- Zn at the coincidence interface of Mo(110) with Ta-terminated WC-type TaN(0001), one solute atom per 1.05 nm², matched at 15:14 surface cells, rotated by 0.4°, TaN strained by 1.4% and -0.7%: r2SCAN (remark: this method missed its lab check; an idealized interface, with no sites tried inside the TaN; the host has moments that may be an artifact) Δ(2γ_int) per solute atom in the Rice-Wang model, solute on the TaN fracture surface (negative = embrittling) -0.83 eV, ΔW_sep (solute on the TaN fracture surface) -0.13 J m-2
- Mo at the coincidence interface of Cu(111) with Ti-terminated TiN(111), one solute atom per 0.66 nm², matched at 4:3 surface cells, rotated by 30°, TiN strained by -2.4% and -2.4%: RPBE (remark: the same calculation in r2SCAN missed its lab check; an idealized interface, with no sites tried inside the TiN; the conductor would break within itself first) Δ(2γ_int) per solute atom in the Rice-Wang model, solute on the TiN fracture surface (negative = embrittling) 1.04 eV
- Cl-for-Si substitution at the NiSi2(111)/3C-SiC(111) coincidence-lattice interface with Si/Si terminations, one solute atom per 1.13 nm², matched at 9:13 surface cells, rotated by 13.9°, SiC strained by 2.9% and 2.9%: RPBE (remark: the same calculation in r2SCAN missed its lab check; an idealized interface, with no sites tried inside the SiC; the conductor would break within itself first; includes a transfer of charge that parted faces wouldn't have) Δ(2γ_int) per solute atom in the Rice-Wang model, solute on the SiC fracture surface (negative = embrittling) -3.34 eV
- Co replacing Si at the (114)[1-10] STGB in C11b WSi2, one solute atom per 0.82 nm²: PBEsol (remark: not checked against measurements; the fracture surfaces are metastable) ΔW_sep per solute atom (Rice-Wang), as-cleaved solute site, negative for embrittlement 1.97 eV
- W replacing Si at the coincidence heterointerface of the tetragonal polymorph of MoSi2, (110) face, and the Ti-terminated (111) face of TiN, one solute atom per 0.71 nm², matched at 4:9 surface cells, rotated by 0.1°, TiN strained by 0.9% and 0.6%: PBEsol (remark: the same calculation in r2SCAN missed its lab check; an idealized interface, with no sites tried inside the TiN; the conductor would break within itself first) Δ(2γ_int) per solute atom in the Rice-Wang model, solute on the MoSi2 fracture surface (negative = embrittling) -0.62 eV
- As-doped Cu Σ5 (310)[001] symmetric tilt grain boundary (fcc), one solute atom per 0.81 nm²: PBEsol (remark: only its sign in r2SCAN was checked against measurements) ΔW_sep per solute atom (Rice-Wang), as-cleaved solute site, negative for embrittlement -0.89 eV
- S replacing Cu at the coincidence-site interface joining the Al-terminated (001) face of θ-CuAl2 to the (001) face of TiN, one solute atom per 0.72 nm², matched at 1:4 surface cells, rotated by 0°, TiN strained by 0.3% and 0.3%: RPBE (remark: the same calculation in r2SCAN missed its lab check; an idealized interface, with no sites tried inside the TiN) Δ(2γ_int) per solute atom in the Rice-Wang model, solute on the TiN fracture surface (negative = embrittling) -0.23 eV
- Hf at the coincidence interface of Cu(111) with N-terminated WC-type TaN(0001), one solute atom per 0.66 nm², matched at 4:3 surface cells, rotated by 30°, TaN strained by -0.6% and -0.6%: RPBE (remark: the same calculation in r2SCAN missed its lab check; an idealized interface, with no sites tried inside the TaN; may depend strongly on the coverage; the two sides sheared, so it depends on the coverage; the fracture surfaces are metastable) Δ(2γ_int) per solute atom in the Rice-Wang model, solute on the TaN fracture surface (negative = embrittling) -0.12 eV
- Mo_Al at the Σ5 (310)[001] STGB of CsCl-type IrAl, one solute atom per 0.85 nm²: RPBE (remark: not checked against measurements) Rice-Wang embrittlement energy per solute atom, signed negative for embrittlers and positive for cohesion enhancers, solute at its lowest-energy site on either fracture surface 0.46 eV
- Pd at the symmetric [1-100] tilt grain boundary with (11-22) boundary plane in hcp Ru, one solute atom per 0.95 nm²: PBEsol (remark: only its sign in r2SCAN was checked against measurements) Rice-Wang embrittlement energy per solute atom, signed negative for embrittlers and positive for cohesion enhancers, solute at its lowest-energy site on either fracture surface -0.99 eV
- Zn segregated to the coincidence interface between Mo(110) and Si-terminated 3C-SiC(111), one solute atom per 0.84 nm², matched at 6:5 surface cells, rotated by 19.5°, SiC strained by 2.3% and 0.2%: RPBE (remark: the same calculation in r2SCAN missed its lab check; an idealized interface, with no sites tried inside the SiC) ΔW_sep per solute atom (Rice-Wang), solute on the Mo fracture surface, negative for embrittlement -1.24 eV
- Ti on the Al site at the CSL interface between Al-terminated θ-CuAl2(001) and O-terminated α-quartz SiO2(0001), one solute atom per 1.08 nm², matched at 3:5 surface cells, rotated by 15°, SiO2 strained by 3.5% and -0.4%: PBEsol (remark: the same calculation in r2SCAN missed its lab check; an idealized interface, with no sites tried inside the SiO2; the partner has distorted; the conductor would break within itself first; the fracture surfaces are metastable; the bare oxygen-rich face may have a lower form) Δ(2γ_int) per solute atom in the Rice-Wang model, solute on the CuAl2 fracture surface (negative = embrittling) 0.17 eV
- interstitial C at the Σ9 (221)[1-10] symmetric tilt grain boundary in fluorite CoSi2, one solute atom per 1.27 nm²: PBEsol (remark: not checked against measurements; it's nearly two separate defects in one place; on the faces it's nearly two separate defects) Rice-Wang embrittlement energy per solute atom, signed negative for embrittlers and positive for cohesion enhancers, solute at its lowest-energy site on either fracture surface -1.23 eV
- interfacial Zn in the Mo(110)/N-TiN(111) coincidence interface (N-terminated TiN), one solute atom per 0.98 nm², matched at 14:13 surface cells, rotated by 0.8°, TiN strained by 0.2% and -2.7%: r2SCAN (remark: this method missed its lab check; an idealized interface, with no sites tried inside the TiN; the fracture surfaces are metastable) Δ(2γ_int) per solute atom in the Rice-Wang model, solute on the TiN fracture surface (negative = embrittling) -1.10 eV, ΔW_sep (solute on the TiN fracture surface) -0.18 J m-2
- Zn at the Σ9 (114)[1-10] symmetric tilt grain boundary in bcc W, one solute atom per 0.85 nm²: r2SCAN (remark: only its sign was checked against measurements) ΔW_sep per solute atom (Rice-Wang), as-cleaved solute site, negative for embrittlement -1.39 eV, ΔW_sep per unit area, no solute redistribution after cleavage -0.26 J m-2
- B-on-Si substitution at the coincidence heterointerface of Pnma NiSi(010) and WC-prototype TaN(0001) with Ta termination, one solute atom per 1.42 nm², matched at 5:19 surface cells, rotated by 7.4°, TaN strained by 3.5% and -3%: r2SCAN (remark: this method missed its lab check; an idealized interface, with no sites tried inside the TaN; the host has moments that may be an artifact; the conductor would break within itself first) Δ(2γ_int) per solute atom in the Rice-Wang model, solute on the NiSi fracture surface (negative = embrittling) 0.07 eV, ΔW_sep (solute on the NiSi fracture surface) 0.01 J m-2
- Al substituting for Mo at the coincidence interface of tetragonal MoSi2(110) with Ti(0001), one solute atom per 0.71 nm², matched at 4:9 surface cells, rotated by 0.1°, Ti strained by 2.8% and 2.5%: PBEsol (remark: the same calculation in r2SCAN missed its lab check; an idealized interface, with no sites tried inside the Ti; the conductor would break within itself first) ΔW_sep per solute atom (Rice-Wang), solute on the Ti fracture surface, negative for embrittlement 0.53 eV
- interstitial B at the metastable form of the coincidence interface of C54 TiSi2(001) with N-terminated wurtzite AlN(000-1), one solute atom per 0.79 nm², matched at 4:9 surface cells, rotated by 0.1°, AlN strained by 2.5% and 1.9%, with a the shortest axis and c the longest: RPBE (remark: the same calculation in r2SCAN missed its lab check; an idealized interface, with no sites tried inside the AlN; the clean interface may be only metastable; the conductor would break within itself first; the fracture surfaces are metastable; includes a transfer of charge that parted faces wouldn't have) Δ(2γ_int) per solute atom in the Rice-Wang model, solute on the AlN fracture surface (negative = embrittling) -2.77 eV
- W-segregated Rh(111)/TiN(001) coincidence interface, one solute atom per 1.00 nm², matched at 16:11 surface cells, rotated by 4.3°, TiN strained by 2.4% and -0.8%: PBEsol (remark: the same calculation in r2SCAN missed its lab check; an idealized interface, with no sites tried inside the TiN) Δ(2γ_int) per solute atom in the Rice-Wang model, solute on the TiN fracture surface (negative = embrittling) 6.74 eV
- Co at the Σ3 (111)[1-10] symmetric tilt grain boundary in fcc Ir, one solute atom per 0.77 nm²: r2SCAN (remark: only its sign was checked against measurements) Rice-Wang embrittlement energy per solute atom, signed negative for embrittlers and positive for cohesion enhancers, solute at its lowest-energy site on either fracture surface -0.18 eV, change in work of separation per area, solute in the most favourable surface site on either side of the fracture -0.04 J m-2